DFT results

amorphous form of GaF3, top Ga atom (originally bonded to 5 F) carrying 3 HCOO (the surface has 3 F fewer), A = 1.39 nm² per surface cell; r2SCAN+rVV10 (remark: one site of one small amorphous model); Bader charge of the Ga atom: 2.12 e; total Bader charge of the ligands: -1.92 e; outward displacement Δz of the gallium atom: 1.47 Å; shortest Ga–surface bond length: 1.92 Å; number of unbroken bonds between the Ga atom and the surface: 1